DFT results

According to LAK on r2SCAN geometries, an In atom (neighbours O at 2.10, 2.13, 2.15, 2.23, 2.26 and 2.40 Å; nearest metal Zn at 3.07 Å; 4.02 Å from the defect) at an O vacancy holding one H (charge 0; as H on metal; the missing O was bonded to 1 In, 1 Ga and 1 Zn; nearest metals Ga at 1.6 Å, In at 1.8 Å, Ga at 2.6 Å, Ga at 3.5 Å and Ga at 3.6 Å) in amorphous InGaZnO4 (remark: not checked against measurements; a learned potential made the glass; the structure isn't a minimum in HSE06; the isotropic part lacks core polarization; this form is never the stable one in HSE06) has an isotropic ¹¹⁵In HFCC of 61.1 MHz, a principal ¹¹⁵In hyperfine coupling constant of least magnitude of 58.9 MHz, a principal value of A(¹¹⁵In) with the second-largest magnitude of 58.9 MHz and a ¹¹⁵In hyperfine interaction along the principal axis of strongest coupling of 65.6 MHz.